Computed values

ordered CdSe₀.₂₅Te₀.₇₅ (R3m), (11-20) surface plane, 11.5 Å film
functional: PBE
mean distance to the nearest neighbour: 2.762 Å
distance between the film's outermost nuclei: 9.863 Å
shortest distance between two atoms: 2.616 Å

Cd2SeTe (R3m), (11-20) surface, 9.1 Å film
functional: PBE
mean distance to the nearest neighbour: 2.683 Å
distance between the film's outermost nuclei: 7.576 Å
shortest distance between two atoms: 2.622 Å

C54 TiSi₂, (010) surface plane, 4.1 Å film
functional: LDA
mean distance to the nearest neighbour: 2.446 Å
distance between the film's outermost nuclei: 3.005 Å
shortest distance between two atoms: 2.422 Å

hcp Lu, (0001) surface plane, 10.9 Å film
functional: PBE
mean distance to the nearest neighbour: 3.369 Å
distance between the film's outermost nuclei: 8.142 Å
shortest distance between two atoms: 3.369 Å